Calculated properties

Boltzmann equation in r²SCAN gives ZnCu2GeTeS3 [No. 8] a r2SCAN coherence fraction κC/(κP + κC) at 300 K of 1.76 %, a max/min LTC anisotropy at 300 K (DFT-r2SCAN + BTE) of 1.25, a lowest principal lattice thermal conductivity at 300 K from the phonon Boltzmann equation with r2SCAN force constants of 5.88 W/(m K), a mode-averaged phonon linewidth normalized by frequency at 300 K with the r2SCAN meta-GGA of 2.8 % and an average lattice thermal conductivity at 300 K from the Boltzmann transport equation with r2SCAN of 6.52 W/(m K).